Computed values

crystal  space group  system  functional  theoretical largest energy gap near the Fermi level [eV]  theoretical E_LUMO − E_HOMO [eV]  total spin moment m_s of the cell [Bohr magnetons]  largest single-site spin moment (m_max) [Bohr magnetons]
YAlO3  R32  N substituting for O (next to 2 Al and 2 Y), 16.7% N  HSE06@PBE  2.598  1.879  1  0.249